Computed values

Q: What does r2SCAN+rVV10 give for (Sr, Nb) co-doped monoclinic ZrO2 (P21/c) with 3.12% Sr and 6.25% Nb on the cation sites (fully relaxed, single Zr29Nb2SrO64 SQS)?
A: The average Born effective charge of Nb is 6.29 e, the average Born effective charge of Zr is 5.33 e, the average Born effective charge of Sr is 2.61 e and the average Born effective charge of O is -2.65 e.